{"formula": "tetragonal Ga5Fe", "sg": "No. 140", "xc": "r2SCAN", "ΔEf [eV atom⁻¹]": -0.01}
{"formula": "Ni13Si3", "sg": "Im-3m", "xc": "r2SCAN", "calculated density [g cm⁻³]": 8.42, "energy above the convex hull of competing phases [meV/atom]": 29, "E_coh per atom [eV atom⁻¹]": 4.95, "N(EF) [per eV per atom]": 0.84}
{"formula": "hexagonal Sn3TiZrY3", "sg": "No. 188", "xc": "r2SCAN", "B0 [GPa]": 77}
{"formula": "rhombohedral CO2TeF6", "sg": "No. 148", "case": "(12-32)-oriented surface", "xc": "r2SCAN+rVV10", "surface energy γ [J m⁻²]": 0.10}
{"formula": "triclinic Sn11Ni10K18O40", "sg": "No. 1", "xc": "r2SCAN+U", "theoretical E_gap [eV]": 2.63}
{"formula": "orthorhombic AlSb (aluminium antimonide)", "sg": "No. 58", "xc": "r2SCAN+rVV10", "calculated density [g cm⁻³]": 4.12, "E_coh per atom [eV atom⁻¹]": 3.42, "measured": "AlSb (F-43m): cohesive energy 3.6 eV per atom (enthalpy of atomisation); AlSb (sphalerite, F-43m): density 4.218 g/cm³"}
{"formula": "monoclinic GaInAg2Te2Se2", "sg": "No. 5", "xc": "r2SCAN+rVV10", "elastic shear modulus [GPa]": 14, "E [GPa]": 39}
{"formula": "minrecordite (CaZnC2O6)", "xc": "r2SCAN", "elastic shear modulus [GPa]": 42, "E [GPa]": 111}
{"formula": "hexagonal PtIr2W8C7", "sg": "No. 187", "xc": "r2SCAN", "calculated density [g cm⁻³]": 17.17, "E_coh per atom [eV atom⁻¹]": 7.77, "N(EF) [per eV per atom]": 0.258}
{"formula": "BaCa4Te5", "sg": "P63/mmc", "xc": "HSE06", "theoretical direct gap Eg^dir [eV]": 3.08, "theoretical fundamental gap including spin–orbit effects [eV]": 1.87}
{"formula": "ScIr3B", "sg": "Pm-3m", "xc": "PBEsol", "ΔEf [eV atom⁻¹]": -0.63}
{"formula": "BeB31ON31", "sg": "R3m", "xc": "r2SCAN", "calculated density [g cm⁻³]": 3.48, "energy above the convex hull of competing phases [meV/atom]": 89, "E_coh per atom [eV atom⁻¹]": 6.76}
{"formula": "orthorhombic CdDyCsSe3", "sg": "No. 63", "xc": "r2SCAN", "remark": "4f moments left out", "total magnetic moment per atom [μB/atom]": 0.00}
{"formula": "Zn2PtO4", "sg": "P2/c", "xc": "r2SCAN", "B0 [GPa]": 174}
{"formula": "orthorhombic Ga2ZnTi", "sg": "No. 51", "case": "(012)-oriented surface", "xc": "r2SCAN", "work function φ [eV]": 4.49}
{"formula": "Au2InAl2Sn", "sg": "Cmc21", "xc": "r2SCAN", "average volume per atom [Å^3/atom]": 20.2}